## lanthanum scandium aluminum oxide (La2ScAl3O9) (Cmmm), at the lattice parameters of La2YAl3O9
GGA-PBE results
mean nearest-neighbour (NN) spacing: 2.026 Å
average distance from the Sc site to its 12 nearest neighbors: 2.625 Å